Compound; Functional; Remark; Result
Zr(0001) on top of AlF3(11−20); r2SCAN+rVV10 with HSE06 band edges; the interface didn't stay intact; electron barrier 2.89 eV
InxAl1−xSb (x = 0.875)/Cd0.625Mg0.375Se0.125Te0.875, coherently strained to (110)-oriented InSb; HSE06 + spin-orbit coupling; -; "hole barrier from the first layer into the second 0.932 eV; calculated first layer's gap 0.216 eV; calculated second layer's gap 1.647 eV"